According to SCAN, L21 MgNi2Sb has a calculated band-gap energy of 0.00 eV.

At the EAM (force field) level, AuCo2Fe2Ti (#44) ((001) plane strained biaxially by +1%) (remark: without LO-TO splitting) shows a highest phonon wavenumber at q = 0 (without LO–TO splitting) of 411 cm^-1.

At the SCAN+rVV10 level, AgKF6 (#166) (under an applied pressure of 3 GPa) shows a volume per atom of 13.0 A^3/atom.

At the r2SCAN meta-GGA level, Al4InP3Se3 (Pmm2) shows a density of 3.525 g/cm³, a mean NN distance of 2.377 angstrom, an a-axis length of 3.921 angstrom, a lattice parameter b of 11.77 angstrom, a unit cell dimension c of 5.641 angstrom and an average distance from the In site to its 4 nearest neighbors of 2.540 angstrom.

According to r2SCAN meta-GGA, ZnMgAu2As2 (#115) (remark: doubtful: it relaxed to a cell whose proportions differ from the given one's by over 8%) has a density of states within about 0.2 eV of the Fermi energy of 0.179 states/eV per atom.

At the PET-OMat-S (machine-learned potential) level, AuAg5 (#47) shows a volume per atom of 17.8 A^3/atom.

According to WC, SnGeN2 (#122) (remark: doubtful: it includes the strain energy of another functional's geometry) has a ΔEf of 0.27 eV per atom.

According to HSE06 hybrid DFT, PdAuCoSn2 (P3m1) has a volume per atom of 17.9 A^3/atom.

According to r²SCAN+rVV10, SnBa4SiSe8 (#6) has a volume per atom of 31.4 A^3/atom.

At the r2SCAN meta-GGA level, CdK2Rb2P2 (#166) shows a ΔEf of -0.45 eV per atom.

According to DFT (PBEsol), Ir6RuHf (#123) has a lowest q = 0 optical phonon frequency ν_opt (minus sign if imaginary) of 120.9 cm^-1, a ρab (phonon-limited, 300 K) of 15.34 uOhm cm, a phonon-limited resistivity along the c axis at room temperature of 14.54 uOhm cm, an electron-phonon coupling constant λ of 0.388 and an average distance an electron travels between collisions at room temperature of 5.654 nm.

At the mBEEF level, TiHf2S3 (#190) shows a ΔEf of -1.52 eV per atom.